Calculated properties

compound, symmetry, system, functional, remark, result
YAgS2, C2, -, r2SCAN, -, mean Y-site bond distance (CN = 6) 2.749 Å
orthorhombic RbKBr2F2, Cmcm, -, AM05, -, electron effective mass 1.10 mₑ
2H-AuAlO2, P63/mmc, -, r2SCAN, without LO-TO splitting, highest Γ-point phonon frequency 797 cm^-1
orthorhombic TiMo3, Immm, -, HSE03, -, theoretical energy gap 0.00 eV
MgLaAgAu, R3m, -, vdW-DF-cx, -, average DOS within approximately ±0.2 eV of the Fermi level 0.683 states/eV per atom; average vF 5.129 10⁵ m/s
orthorhombic AlGe, Cmc21, -, PBEsol, -, average DOS within approximately ±0.2 eV of the Fermi level 0.156 states/eV per atom; average vF 10.69 10⁵ m/s; ħω_p (directional average) 5.312 eV; ρ × λ (directional average) 24.95 10⁻¹⁶ Ω m²
orthorhombic TiMo2Ru, Immm, at the lattice parameters of TiV2Ru, HSE12s, -, theoretical energy gap 0.00 eV
trigonal Ti2TaC3, P-3m1, -, PBEsol, -, ρ 8.426 g cm⁻³; average nearest-neighbor distance 2.168 Å; cell parameter a 3.079 Å; unit cell dimension c 7.506 Å; mean Ti-site bond distance (CN = 6) 2.165 Å
full-Heusler MnCo2Ge, -, -1.5% (001) biaxial strain, PBEsol, without LO-TO splitting, highest Γ-point phonon frequency 284 cm^-1
orthorhombic MgCdSSe, Pmm2, -, PBEsol, -, min. optical phonon freq. at Γ (imag. as negative) 62.66 cm^-1; average κL at 300 K 8.098 W/m-K; orientation-averaged phonon thermal conductivity at 300 K for isotopically pure material 8.358 W/m-K
monoclinic Pt4Pd3Au5, Cm, -, HSE12, -, volume 16.0 Å³ per atom
orthorhombic Ir6Zn3Zr2Al, Immm, -, PBEsol, -, average DOS within approximately ±0.4 eV of the Fermi level 0.238 states/eV per atom; arithmetic mean of the Voigt and Reuss shear moduli 91.18 GPa; modulus of elasticity (Hill average) 241.7 GPa; highest phonon frequency at q = 0 for the cell used in the calculation 356.7 cm^-1; ΔE_mix vs. Fm-3m Ir2ZnAl and Fm-3m Ir2ZnZr -13.80 meV/atom; νH 0.326
IrPt5, C2/m, -, LDA, -, formation enthalpy 0.04 eV atom⁻¹
monoclinic K2NaLiZn2O4, Cm, at the lattice parameters of Rb2NaLiZn2O4, r2SCAN, without LO-TO splitting, highest Γ-point phonon frequency 587 cm^-1
Mn2NiSi, P4/mmm, -, PET-OMat-S (machine-learned potential), without LO-TO splitting, highest Γ-point phonon frequency 363 cm^-1
tetragonal LaAgIn5, P4/mmm, -, WC, -, average DOS within approximately ±0.4 eV of the Fermi level 0.427 states/eV per atom
monoclinic KLaSn2O6, C2/m, at the lattice parameters of KLaTi2O6, DD-r2SCANH+SOC, -, theoretical lowest direct band-gap energy E_dir 6.267 eV
rhombohedral nickel stannate, R-3, uniaxial [11-20] strain of -0.75%, HSE06, -, strain averaged over the two transverse directions 0.249 %
tetragonal TiRuCoP2, I-4m2, -, AM05, doubtful: it includes the strain energy of another functional's geometry, formation enthalpy -0.77 eV atom⁻¹
tetragonal TaNi6Ga, P4/mmm, -, LAK, doubtful: it includes the strain energy of another functional's geometry, formation enthalpy -0.23 eV atom⁻¹
orthorhombic MgScNO, Pmma, -, SevenNet-0 (machine-learned potential), without LO-TO splitting, highest Γ-point phonon frequency 571 cm^-1
tetragonal Ti2Ag, I4/mmm, uniaxial [100] strain of +2%, HSE06, -, theoretical energy gap 0.00 eV
trigonal BaZrSb2O8, P-3m1, at the lattice parameters of BaZrP2O8, SevenNet-l3i5 (machine-learned potential), without LO-TO splitting, highest Γ-point phonon frequency 1063 cm^-1
tetragonal Mg4SnTe5, I4/mmm, -, PBEsol, -, volume 27.0 Å³ per atom